Computed values

| Formula | Symmetry | Case | Theory | Remark | Result |
|---|---|---|---|---|---|
| Ge₃Hf₃N₈ | P6̄ | - | rSCAN | - | mh* (harmonic average over directions) 1.361 m₀ |
| BaPbTi2O6 | Pmm2 | +1.5% biaxial strain in the (100) plane | DFT-PBE | doubtful | mh* (harmonic average over directions) 1.467 m₀ |
| Sc₂In₃Al₂N₇ | R3m | uniaxially strained by +1.5% along [0001] | DFT-PBEsol | - | mh* (harmonic average over directions) 0.583 m₀; ΔE vs. the undeformed cell 2.844 meV per atom; uniaxial stress σ (positive in tension) 5.730 GPa |
| HfSnGe₂O₈ | I4̄ | - | DFT-PBE | doubtful | mh* (harmonic average over directions) 4.659 m₀ |